* Ba3ZrTi2O9 in P4/mmm, No. 123, +1.5% shear deformation between [110] and [001]: PBEsol electron effective mass 0.63 m_e
* tetragonal bismuth(III) oxybromide in P4/nmm, No. 129, ε_[100] = +1.5%, uniaxial: optB88-vdW electron effective mass 0.37 m_e
* Li7TaO6 in R3, No. 146, (0001)-plane biaxial strain: +1.5%, cell clamped out of plane: r2SCAN (remark: doubtful) electron effective mass 2.71 m_e
* SrLaGaO4 in I4mm, +2% uniaxial strain along [110]: WC electron effective mass 0.73 m_e
* AlBiFe2O6 in R3, No. 146, ε_[0001] = +1.5%, uniaxial: SCAN electron effective mass 1.76 m_e
* KNaH2Te2 in Pm, No. 6, ε_[010] = +1.2%, uniaxial: WC electron effective mass 0.30 m_e
* LiAgCl2 in R-3m, No. 166, [0001] axis strained by -3%, remaining dimensions unchanged: PBEsol electron effective mass 0.37 m_e
* GeSn3S3Se5 in P3m1: r2SCAN+rVV10 electron effective mass 0.49 m_e